{"formula": "CaFAt", "case": "substitutional Na on the Ca site (NaCa) in a sheet, substitution level 1/8", "xc": "DFT-PBEsol", "remark": "doubtful", "E_vac − E_F [eV]": 5.7}
{"formula": "Ta2W3Mo2", "case": "(10-11) film, about 11 Å thick (on the ordered crystal's own axes), with Al for the outermost Ta", "xc": "DFT (r2SCAN)", "E_vac − E_F [eV]": 4.4}
{"formula": "WOF3", "sg": "Cmcm", "case": "2D sheet, 2L", "xc": "r2SCAN+rVV10", "E_vac − E_F [eV]": 5.6}
{"formula": "Y3Ag2Al", "sg": "P4/mmm", "case": "(110) slab, film thickness 7.5 Å", "xc": "DFT-PBEsol", "E_vac − E_F [eV]": 3.5}